Computed values

Within TM, In3GaP3As in Pm (-2.25% biaxial strain parallel to (001), zero out-of-plane strain) is found to have a total energy per atom referenced to zero strain of 13.34 meV per atom and an average in-plane stress (σxx + σyy)/2 (tensile > 0) of -3.955 GPa.
Within MACE-MPA-0 (machine-learned potential), tetragonal scheelite bismuth vanadate in I41/a (uniaxial [001] strain of -1%) is found to have a total energy per atom referenced to zero strain of 0.518 meV per atom and a σ_uniaxial (tensile > 0) of -1.268 GPa.
GeSiC2 in P-4m2 (-1.2% (001) biaxial strain) was studied in r²SCAN+D3(BJ), where its total energy per atom referenced to zero strain equals 4.432 meV per atom and its average in-plane stress (σxx + σyy)/2 (tensile > 0) equals -5.396 GPa.
In3GaS3Se3 in R3 (-3% biaxial strain in the (0001) plane) was studied in HSE06, where its total energy per atom referenced to zero strain equals 20.90 meV per atom and its average in-plane stress (σxx + σyy)/2 (tensile > 0) equals -5.045 GPa.
Within PET-MAD-S 1.6 (machine-learned potential), AlN (aluminum nitride) in P42/mnm (uniaxial [110] strain of -1.5%) is found to have a total energy per atom referenced to zero strain of 2.309 meV per atom and a σ_uniaxial (tensile > 0) of -4.515 GPa.
InB3Sb2As2 in Amm2 (-4.5% (001) biaxial strain) was studied in MACE-MPA-0 (machine-learned potential), where its total energy per atom referenced to zero strain equals 22.74 meV per atom and its average in-plane stress (σxx + σyy)/2 (tensile > 0) equals -4.316 GPa.
Within HSE06, GeSi8C in R3m (+1% (10-10) biaxial strain) is found to have a total energy per atom referenced to zero strain of 2.524 meV per atom and an average in-plane stress (σxx + σyy)/2 (tensile > 0) of 2.217 GPa.
Within rVV10, Na2PtI6 in R-3 (-3% uniaxial strain along [11-20]) is found to have a total energy per atom referenced to zero strain of 1.925 meV per atom and a σ_uniaxial (tensile > 0) of -0.587 GPa.
alpha-cristobalite silica in P41212 (+2% (110) biaxial strain) was studied in BEEF-vdW, where its total energy per atom referenced to zero strain equals 1.083 meV per atom and its average in-plane stress (σxx + σyy)/2 (tensile > 0) equals 1.000 GPa.
Within PET-OMAD-S (machine-learned potential), stannite Cu2ZnSiTe4 (uniaxial [110] strain of -0.75%) is found to have a total energy per atom referenced to zero strain of 0.299 meV per atom and a σ_uniaxial (tensile > 0) of -0.479 GPa.
Within BEEF-vdW, HfSnO4 in Cmmm (-2.25% biaxial strain in the (100) plane) is found to have a total energy per atom referenced to zero strain of 21.81 meV per atom and an average in-plane stress (σxx + σyy)/2 (tensile > 0) of -12.43 GPa.
Ga3AlPAs3 in Pmm2 (-3% biaxial strain in the (001) plane) was studied in r2SCAN, where its total energy per atom referenced to zero strain equals 17.21 meV per atom and its average in-plane stress (σxx + σyy)/2 (tensile > 0) equals -4.308 GPa.
Within PBEsol, Be4CdTe5 in I-4m2 (+1.6% uniaxial strain along [001], other dimensions held) is found to have a total energy per atom referenced to zero strain of 1.745 meV per atom and a σ_uniaxial (tensile > 0) of 1.437 GPa.
Within PET-MAD-S 1.6+D3(BJ) (machine-learned potential), HfSSe in P3m1 (-1.5% (0001) biaxial strain) is found to have a total energy per atom referenced to zero strain of 4.938 meV per atom and an average in-plane stress (σxx + σyy)/2 (tensile > 0) of -2.270 GPa.
half-Heusler titanium cobalt antimonide (uniaxial [110] strain of -3%) was studied in PBEsol, where its total energy per atom referenced to zero strain equals 9.532 meV per atom and its σ_uniaxial (tensile > 0) equals -6.150 GPa.
Y6C3Se2S in C2/m (+1.5% biaxial strain parallel to (001), zero out-of-plane strain) was studied in r2SCAN, where its total energy per atom referenced to zero strain equals 7.047 meV per atom and its average in-plane stress (σxx + σyy)/2 (tensile > 0) equals 3.690 GPa.